First-principles data

- La2PAs [P4/mmm]: r²SCAN E_f -1.8 eV atom⁻¹
- TiV2 [I4/mmm], (110) face, d_slab = 6.4 Å: HSEsol (remark: doubtful: it includes the strain energy of another functional's geometry) γ_surf 2.6 J/m2
- Cu8Li3Zn3 [C2/m]: GGA-PBEsol DOS within ~0.4 eV of EF 0.281 states/eV per atom, G_VRH 45.93 GPa, VRH-averaged elastic modulus E 120.6 GPa, maximum phonon frequency at Γ (simulation cell) 452.8 cm-1, mixing energy relative to Cu4Zn3 and Cu4Li3 in the Immm structure -44.34 meV atom⁻¹, Poisson's ratio from the Hill-averaged bulk and shear moduli 0.313
- Ca4Zn3In [I4/mmm], (100) face, d_slab = 7.8 Å: GGA-PBEsol WF 3.3 eV
- MgCuVO4 [Cmcm]: HISS calculated width of the largest electronic gap close to EF 3.459 eV, calculated energy gap between occupied and unoccupied states 3.459 eV
- Cd5ZnS2Se4 [Cm], neutral S vacancy (site 1 of 2), 36-atom cell: r²SCAN average outward breathing displacement of the defect's nearest neighbours -0.224 Å, largest displacement of a host atom 0.748 Å
- ScPdGa [P-6m2]: HSE (remark: doubtful: it includes the strain energy of another functional's geometry) E_f -0.9 eV atom⁻¹
- Sc4Zr [I4/m], (110) surface, 10.1 Å film: r²SCAN γ_surf 1.3 J/m2
- NiPS [P2_1/c]: GGA-PBEsol (remark: without LO-TO splitting) highest optical phonon frequency at Γ 421 cm-1
- Ti2RhPtCu2Al2 [P-4m2], neutral Rh on the Al site (Rh_Al), supercell of 32 atoms: r2SCAN+SOC DOS within ~0.4 eV of EF 0.589 states/eV per atom
- Ti2Sn [Pnma], (001) face, d_slab = 4.3 Å: GGA-PBEsol γ_surf 1.8 J/m2
- FeRh2Al3 [P4/mmm], neutral Fe on the Rh site (Fe_Rh), 24-atom cell, μi = μi(pure element): LAK (remark: doubtful: it includes the strain energy of another functional's geometry) E_form 2.4 eV
- Sr2Ti2O5 [P4/mmm], neutral O-site vacancy (V_O) (site 1 of 2), supercell of 36 atoms: r2SCAN+rVV10 DOS within ~0.4 eV of EF 0.336 states/eV per atom
- NbW2C3 [P-6m2], C-site S (S_C) (next to 6 W), 1/12 substitution: r²SCAN cell parameter a 2.977 Å, lattice parameter c 8.672 Å, average bond length at the dopant site (6 nearest neighbors) 2.326 Å, per-atom volume change ΔV/V0 2.991 %
- CoPt4Ni [P4/mmm], (110) face, d_slab = 7.7 Å: EAM (force field) γ_surf 2.4 J/m2
- La4CuZn [P4/mmm]: MACE-MPA-0 (machine-learned potential) cell volume per atom 29 Å³/atom
- ScCuZnAl [F-43m]: MS-B86bl DOS within ~0.4 eV of EF 0.284 states/eV per atom
- Sc4Ta3NbO16 [C2]: r²SCAN E_onset (α = 10 μm⁻¹) 4.434 eV, reflectance at 589 nm 15.44 %, index of refraction at 589 nm 2.294, k (589 nm) 0.000, index of refraction at 193 nm 2.342, k (193 nm) 1.613
- wurtzite CdSe, Cd-site Nb (Nb_Cd), dopant: Nb, 25%: GGA-PBEsol (remark: doubtful: the moment doesn't fit the electron count, so bands are partly filled on this k-mesh) calculated width of the largest electronic gap close to EF 0.421 eV, calculated energy gap between occupied and unoccupied states 0.000 eV [observed: undoped CdSe (wurtzite, P63mc): band gap = 1.73 eV]
- TaW2MoN4 [P-6m2], (11-20) face, d_slab = 4.3 Å: AM05 (remark: doubtful: it includes the strain energy of another functional's geometry) γ_surf 2.9 J/m2
- Y4PdZn2Al [R-3m], (10-10) surface, 7.2 Å film: HSEsol WF 3.3 eV
- Ta3GeN [Cmcm]: r2SCAN+SOC DOS within ~0.4 eV of EF 0.399 states/eV per atom
- CaCuSn [Pnma], neutral Ca self-interstitial (Ca_i), supercell of 24 atoms: r²SCAN DOS within ~0.4 eV of EF 0.419 states/eV per atom
- kesterite-type Cu2ZnSnS4: DSH calculated width of the largest electronic gap close to EF 1.687 eV, calculated energy gap between occupied and unoccupied states 1.687 eV